First-principles data

Ga₂Zr₃Ge₃Te (Pmmn, No. 59) / r2SCAN / magnetization M 0.00 Bohr magnetons per atom
Al₃Pd₂Li (P3̄m1, No. 164) / r2SCAN / magnetization M 0.00 Bohr magnetons per atom
SnIrCo₄Sc₁₂ (Immm, No. 71) / r2SCAN (remark: the magnetic order is undecided) / magnetization M 0.00 Bohr magnetons per atom
PbSnSe2 (Cm) / vdW-DF3-opt2 / magnetization M 0.00 Bohr magnetons per atom
W₅TaTi₄N₁₀ (Cm, No. 8) / r2SCAN / magnetization M 0.00 Bohr magnetons per atom
CuLu₂CsTeSe₃ (Cmcm, No. 63) / r2SCAN+rVV10 / magnetization M 0.00 Bohr magnetons per atom
In19As14Te7 (P31m) / r2SCAN+rVV10 / magnetization M 0.00 Bohr magnetons per atom
CrNiO₄ (Cmcm, No. 63) / r2SCAN+rVV10 / magnetization M 0.00 Bohr magnetons per atom
TaInN₂ (P6₃/mmc, No. 194) / r2SCAN / magnetization M 0.00 Bohr magnetons per atom
Zn₄Sc₃Li (Im3̄m, No. 229) / r2SCAN / magnetization M 0.00 Bohr magnetons per atom
Na₆CrO₈ (P31m, No. 157) / r2SCAN / magnetization M 0.00 Bohr magnetons per atom
TlZn2RhSe4 (P-3m1) / HSE06 / magnetization M 0.00 Bohr magnetons per atom